Calculated properties

At the r2SCAN meta-GGA level, Li2TlAsI6 [R-3, rhombohedral] (uniaxial strain ∥ [0001]: +1%) shows a frequency of the lowest Γ-point optical mode (negative values denote imaginary frequencies) of 29.49 cm⁻¹, a mean electronic dielectric constant ε∞ of 5.229 and a zero-frequency electronic refractive index (directional average) of 2.287.

At the HSE06 hybrid DFT level, AlInTeS5 [P1] (on the lattice of InGaTeS5) shows a calculated electronic band gap of 3.06 eV.